Simulation summary

- Si₂CN₂H₂ (space group No. 36): r2SCAN+D4 principal EFG component V_zz at N -4.36 10²¹ V/m², EFG asymmetry parameter η at N 0.06, ν_+(¹⁴N) 1.649 MHz